Calculated properties

Within r2SCAN+rVV10//rev-vdW-DF2, the reaction CH3O* → CH3* + O* on Ir(100) (remark: the same calculation in rev-vdW-DF2 missed its lab check) is found to have an activation energy from the adsorbed reactant of 1.78 eV.